Simulation summary

Experiment gives SiO2 (phase not stated) a mean surface energy of 0.287 J/m² (surface free energy in vacuo). The (110) surface of orthorhombic tridymite (SiO2) (space group C2221) (4.4 Å film) was studied in PBE+D3, where its surface energy equals 0.65 J/m2.